Calculated properties

rev-vdW-DF2 predicts that CH2C(CH)CH2 on the (10-15) surface of ruthenium has a d(C_ads–Ru_surf), shortest of 2.10 Å, a d(H_ads–Ru_surf), shortest of 1.78 Å, a longest carbon-hydrogen bond length in the adsorbate of 1.25 Å and a longest C-C bond length in the adsorbate of 1.49 Å.